[HSE06+BSE] tetragonal RbNa2CuS2 in I4/mmm: lowest direct exciton binding energy = 0.854 eV
[HSE06+BSE] KNbO3 in Amm2, -1.2% biaxial strain in the (001) plane: lowest direct exciton binding energy = 0.391 eV, lowest optically allowed excitonic transition energy = 4.000 eV, n(589 nm) with excitonic effects = 2.340; vs experimental value: unstrained KNbO3 (Amm2): refractive index = 2.3
[HSE06+BSE] tetragonal SrSiN2 in I-42d: lowest direct exciton binding energy = 0.486 eV, lowest optically allowed excitonic transition energy = 4.305 eV, n(589 nm) with excitonic effects = 2.287
[HSE06+BSE] ilmenite-type LiNbO3, ε_biax = +2% in the (11-20) plane, all other strains zero: lowest direct exciton binding energy = 1.030 eV, lowest optically allowed excitonic transition energy = 4.548 eV, n(589 nm) with excitonic effects = 2.181; vs experimental value: unstrained LiNbO3 (R3c): refractive index = 2.2 (at 1550 nm)